When orthorhombic ScCoAs (Pnma, No. 62) is calculated with DFT-r2SCAN, the incompressibility is 138 GPa.
When tetragonal CsIr4B4 (P42/n, No. 86) is calculated with DFT-r2SCAN, the E_f is -0.07 eV/atom.
When rhombohedral Lu8B18O27Cl24 (R3, No. 146) is calculated with r²SCAN+rVV10, the D_calc is 3.48 g/cm3, the E_hull (compound itself excluded from the hull) is 42 meV/atom and the E_coh per atom is 5.91 eV/atom.
We ran DFT-r2SCAN on orthorhombic EuDyCuS3 (Pnma, No. 62) (remark: 4f moments left out; the magnetic order is undecided) and found that its net spin moment is 1.17 μ_B/atom.
When monoclinic Cu2(AsO4)F (C2/c, No. 15) is calculated with DFT-r2SCAN, the net spin moment is 0.00 μ_B/atom.
We ran DFT-r2SCAN on tetragonal LiMgGaH6 (P42nm, No. 102) and found that its computed energy band gap is 2.15 eV.
We ran HSEsol on hexagonal BaHgOTe (P63mc, No. 186) and found that its net spin moment is 0.00 μ_B/atom.
We ran DFT-HSE06 on triclinic lutetium trihydroxide (P1, No. 1) and found that its computed smallest direct band-gap energy Eg,dir is 6.40 eV.
When Ba2MnSiO6 (P21) is calculated with r²SCAN+U, the net spin moment is 0.00 μ_B/atom.
We ran DFT-r2SCAN on hexagonal YPdSi (P-6m2, No. 187) and found that its net spin moment is 0.00 μ_B/atom.
When tetragonal LuZrPt2Pb (P42/mnm, No. 136) (spin-restricted) is calculated with DFT-r2SCAN, the E_f is -1.03 eV/atom.
We ran DFT-PBE on alpha-CsPbI3 (Pm-3m) and found that its D_calc is 4.58 g/cm3, its E_hull (compound itself excluded from the hull) is 34 meV/atom and its E_coh per atom is 2.54 eV/atom.